{"compound": "D022 Pd3V", "space_group": "I4/mmm, no. 139", "system": "-2% (001) biaxial strain", "method": "r²SCAN", "remark": "without LO-TO splitting", "highest zone-center phonon frequency [cm⁻¹]": 234}